DFT results

Within SCAN+rVV10, ordered Zn<sub>0.5</sub>Cd<sub>0.5</sub>Se (P-4m2) (remark: doubtful: it includes the strain energy of another functional's geometry) is found to have a mixing energy relative to ZnSe and CdSe in the F-43m structure of 14.36 meV per atom.
Within HSE12s, ordered CuGaTe<sub>0.5</sub>S<sub>1.5</sub> (C2) is found to have a conduction-band effective mass of 0.19 m₀.
Within HSE06 hybrid DFT, MoB<sub>3</sub> (R-3m) is found to have a D(E) averaged from about 0.2 eV below to about 0.2 eV above E<sub>F</sub> of 0.090 states/eV per atom.
Within SevenNet-l3i5 (machine-learned potential), Sc3CoAl3Ge2 (P-62m) (+0.5% biaxial strain in the (10-10) plane) is found to have a cell volume per atom of 17 A^3/atom.